formula  symmetry  system  method  remark  result
elementary step CCC* + * → C2* + C* on Mo(321)  -  -  harmonic transition-state theory on optB88-vdW//rev-vdW-DF2  the same calculation in rev-vdW-DF2 missed its lab check on barriers  log10 k_fwd (s⁻¹) at 200 °C 8.7; log10 k_fwd (s⁻¹) at 300 °C 9.5; log10 k_fwd (s⁻¹) at 400 °C 10.1; log10 of the reverse reaction rate per site in s⁻¹ at unit coverages and 300 °C 4.5
gas-phase dissociation Ge(NHMe)4 → Ge(NHMe)3 + NHMe  -  -  ωB97M-V//ωB97X-D3(BJ)  not checked against measurements  bond dissociation energy at 0 K 3.43 eV
TiSi2  Cmcm, No. 63  off-center F_Si, Wyckoff 4c site of Si, shortest interatomic distance 2.38 Å (to Si)  RPBE  not checked against measurements  defect formation energy relative to the lowest-energy F site at the Ti-rich limit where a native defect becomes spontaneous 0.00 eV; defect formation energy relative to the lowest-energy F site at the Si-rich limit where a native defect becomes spontaneous 0.72 eV; formation energy above that of the most favorable F site, for chemical potentials at the middle of their allowed range 0.00 eV
interstitial O near the interface of amorphous Al2O3 on amorphous InGaZnO4  -  1.5 Å into the amorphous InGaZnO4 from interface 1, bonded to 1 O at charge +2, bonded to 1 Al + 1 Ga at charge -2  HSE06  one site in one model; includes a wider rearrangement of the stack; the defect moves or rebonds away from this site; not converged with the cell's size; its depth differs with its charge; this method missed its lab check  Hubbard U of the defect level, U_eff, with q = -1 as the middle charge state -2.64 eV
gaseous PtHMe3  -  name: hydridotrimethylplatinum  binary-encounter-Bethe (BEB) theory on Hartree-Fock orbitals with an ωB97M-V threshold  not checked against measurements; Hartree-Fock's electronic state may differ from DFT's  electron-impact TICS at 70 eV 15.4 Å²; electron-impact TICS at 100 eV 15.0 Å²; electron-impact TICS at 200 eV 11.9 Å²; electron-impact TICS at 500 eV 7.05 Å²; electron-impact TICS at 1000 eV 4.28 Å²
Zn-Nb co-doped wurtzite GaN with 8.33% Zn and 4.17% Nb on the cation sites  -  cell and ions relaxed to zero stress, single Ga42Zn4Nb2N48 SQS cell  LDA  the same calculation in HSE06 missed its lab check  theoretical bandgap (counting any defect levels) 1.87 eV
N adatom layer on CoSi(100) terminated by both Co and Si atoms  -  1.17 nm² surface supercell  r²SCAN+rVV10//rev-vdW-DF2  not checked against measurements; the surface itself rearranges; at best metastable in rev-vdW-DF2; the energy of spin polarization is rev-vdW-DF2's; may be far too high, as forms that rebuild the surface were set aside; the slab's lower magnetic state isn't used  mean energy of formation per adsorbate from N2(g) at 11.1 per nm² -0.03 eV
SiMe3(NEt2) adsorbed on bare RuO2(110)  -  coverage 0.85 per nm², intact  r²SCAN+rVV10  the slab's magnetism is unchecked; the slab's magnetism is probably much exaggerated; at best metastable, as a reacted form is lower in r2SCAN+rVV10  Bader net charge on the adsorbed molecule or its fragments 0.29 e; change in work function on adsorption (ΔΦ) -1.06 eV; unsigned net spin moment of the adsorbate by Hirshfeld population analysis 0.00 μB